DFT results

Calculations on interstitial O atom in the vicinity of the a-Al2O3/a-SiO2 interface (depth 0.5 Å in amorphous Al2O3 measured from interface 2, bonds to 1 O and 1 Si in the +1 charge state and to 1 Al and 1 Si in the -2 state) with TASK (remark: one site in one model; the glass itself may hold the carrier; the defect moves or rebonds away from this site; the same calculation in HSE06 missed its lab check) yield a defect level (0/-1) above E_V of a-Al2O3 of 0.91 eV.